Simulation summary

At the r2SCAN level, hexagonal YTaB4 (P6/mmm) (keeping the YVB4 lattice) shows a 300 K lattice-scattering resistivity in the basal plane of 5.317 micro-ohm cm, a phonon-induced electrical resistivity in the c direction at 300 K of 10.72 micro-ohm cm, a dimensionless electron–phonon coupling λel-ph of 0.186 and an electron mean free path λ (300 K) of 30.89 nm.